Calculated properties

| Crystal | Space group | System | Method | Remark | Result |
|---|---|---|---|---|---|
| rhombohedral CuSc₂O | R3m | -3% (0001) biaxial strain | HSE06 | - | lowest optical phonon at the zone centre (negative if imaginary) 141.8 cm⁻¹ |
| tetragonal AuIn₃Sb₂Te₂ | P4̄m2 | - | r²SCAN0 | - | theoretical smallest direct gap 0.818 eV |
| In4AsSb3 | Pmm2 | +2% biaxial strain in the (001) plane, other dimensions held | PBEsol | without LO-TO splitting | top optical phonon 190 cm⁻¹ |
| orthorhombic GeS₂ | Pnnm | - | PET-MAD-S 1.6 (machine-learned potential) | without LO-TO splitting | top optical phonon 491 cm⁻¹ |
| triclinic Lu₃CuO₆ | P1̄ | - | HSE06 | - | lattice constant a 3.473 Å; lattice constant b 5.319 Å; lattice constant c 6.804 Å; density 9.252 g/cm³; mean distance to the nearest neighbour 2.006 Å; shortest distance from O to its first shell of neighbours 1.824 Å |
| tetragonal Rh₂CuAl₄ | P4/mmm | - | OFR2 | doubtful: it includes the strain energy of another functional's geometry | energy of formation -0.7 eV per atom |
| orthorhombic TaVN₂ | Pmm2 | - | PBEsol | - | density of states within about 0.2 eV of the Fermi level 0.098 states/eV per atom; shear modulus (Hill average) 255.2 GPa; Young's modulus (Hill average) 615.0 GPa; Poisson's ratio (Hill average) 0.205; longitudinal speed of sound in a polycrystal 7.809 km/s; transverse speed of sound in a polycrystal 4.756 km/s |
| A15 Ta₃Pt | - | - | r²SCAN+rVV10 | - | density of states within about 0.2 eV of the Fermi level 1.173 states/eV per atom |